Within phonons alone in PBEsol, at 300 K, LuRhAl5 in P4/mmm is found to have a mean free path of electrons at 300 K of 14.0 nm.
Within phonons alone in PBEsol, at 300 K, Ir2SrGe2 in I4/mmm, No. 139 is found to have a mean free path of electrons at 300 K of 12.3 nm.
KRh2P2 in I4/mmm was studied in phonons alone in r²SCAN, at 300 K, where its mean free path of electrons at 300 K equals 12.7 nm.
Within phonons alone in r²SCAN, at 300 K, RuZrSb in F-43m, No. 216 is found to have a mean free path of electrons at 300 K of 1.7 nm.
rock-salt ScP in Fm-3m was studied in phonons alone in PBEsol, at 300 K, where its mean free path of electrons at 300 K equals 30.3 nm.
Ir2KP2 in I4/mmm, No. 139 was studied in phonons alone in r²SCAN, at 300 K, where its mean free path of electrons at 300 K equals 12.3 nm.
Within phonons alone in PBEsol, at 300 K, SnInRh3Sb in P-6m2, No. 187 is found to have a mean free path of electrons at 300 K of 15.8 nm.
Within phonons alone in PBEsol, at 300 K, CuPd2Li in P4/mmm, No. 123 is found to have a mean free path of electrons at 300 K of 22.1 nm.
Within phonons alone in r²SCAN, at 300 K, YSiH in I4_1/amd, No. 141 is found to have a mean free path of electrons at 300 K of 10.7 nm.
Within phonons alone in PBEsol, at 300 K, LiSi in P4/mmm, No. 123 is found to have a mean free path of electrons at 300 K of 13.7 nm.
Within phonons alone in PBEsol, at 300 K, Al2Ac2I in P6_3/mmc, No. 194 is found to have a mean free path of electrons at 300 K of 10.0 nm.
SnLa3N in Pm-3m, No. 221 was studied in phonons alone in PBEsol, at 300 K, where its mean free path of electrons at 300 K equals 4.0 nm.